DFT results

Calculations on a (010)-oriented monoclinic Sc₃Hf₂ZrN₆ surface (C2/m) (9.5 Å film) with r2SCAN yield an average nearest-neighbor distance of 2.169 Å, a film thickness t from the outermost nuclear positions of 7.861 Å and a minimum atomic pair distance r_min of 2.124 Å. With r2SCAN, we obtain for a (101) film of Sr₂Ag (about 10 Å thick, with La for the outermost Sr) a work function of 2.72 eV. Calculations on the neutral Sc vacancy (V_Sc) in hexagonal ScPt₃Al₂ (P6₃/mmc) (48-atom cell, from the pure elements) with PBEsol (remark: doubtful) yield an E_form of 4.37 eV. With r2SCAN, we obtain for Bi substituting for Al (site 1 of 7) in MoAl4 (Cm) (4.17% Bi) a cell parameter a of 5.292 Å, a b-axis lattice constant of 17.80 Å, a lattice parameter c of 5.239 Å, an average distance from the dopant site to its 13 nearest neighbors of 2.998 Å and a volumetric strain based on volume per atom of 2.212 %. With OFR2, we obtain for substitutional Y on the Ti site (Y_Ti) in TiN (1 in 16) (remark: doubtful) a substitutional energy of 1.34 eV. Calculations on the (110) surface of NbIr5Ga4 (P4/mmm) (6.2 Å film) with HSE06 yield a calculated band-gap energy of 0.00 eV. With HSE06, we obtain for tetragonal TaV₂Co₅ (I4/mmm) a calculated band-gap energy of 0.00 eV. With r²SCAN+SOC, we obtain for a (100)-oriented orthorhombic La₂SnSe₅ surface (Pbam) (12.1 Å film) (remark: doubtful: it includes the strain energy of another functional's geometry) a surface energy σ of 0.37 J/m2. Calculations on tetragonal LaIrAuGa₂ (P4/nmm) with HSE06 yield a density of states N(E) averaged over approximately E_F ± 0.2 eV of 0.531 states/eV per atom. Calculations on a neutral interstitial H atom (Hᵢ) in rhombohedral CsClF₆ (R3̄) (24-atom cell) with PBEsol yield a net magnetic moment of the simulation cell (spin only) of 1 Bohr magnetons and a maximum local spin moment of 0.409 Bohr magnetons. Calculations on tetragonal PtNi₃Ge₂ (P4mm) with GAM yield a density of states N(E) averaged over approximately E_F ± 0.4 eV of 0.279 states/eV per atom. With SevenNet-0 (machine-learned potential), we obtain for tetragonal V₇Rh (I4/mmm) a B_0 of 200 GPa.